DFT results

C10H19NO6 (P1, #1); r2SCAN+rVV10; conduction-band effective mass 2.30 mₑ
Ca3SbN (P63/mmc); r2SCAN; conduction-band effective mass 0.49 mₑ